CdHg3Zn4Se8 [P3m1, trigonal]; PET-OMat-S+D3(BJ) (machine-learned potential); elastic tensor component C44 16.88 GPa; Voigt-Reuss-Hill Poisson ratio ν_VRH 0.343; longitudinal acoustic velocity (polycrystalline average) 3.494 km s⁻¹; polycrystalline transverse sound velocity 1.708 km s⁻¹; Debye temperature from elastic constants 193.1 K